Calculated properties

A surface Hf atom (bonded to 5 F and O, and to O of the adsorbate; 1.8 Å below the adsorbate-free surface's top heavy atom) beside intact adsorbed H2O2 on F-terminated amorphous HfO2 (6.7 F nm⁻²) (coverage 0.84 per nm²) was studied in PBEsol ΔSCF on r²SCAN+rVV10 geometries (remark: its lab check passed, but had no case like this; one small patch, and a learned potential made the glass; the surface is metastable, as it has a lower form; its calibration, in a metal, may not carry over; a bond of the surface opens; less sure for a transition metal in a compound), where its core-level Hf 4f7/2 binding energy (from the vacuum level of the adsorbate-free surface, calibrated to one measured line) equals 22.89 eV.